When zirconium substituting for vanadium (Zr_V) in V4Cr3Ir in P4/mmm, no. 123 (1 in 16) is calculated with OFR2 (remark: doubtful: it includes the strain energy of another functional's geometry), the ΔE_sub is 1.25 eV.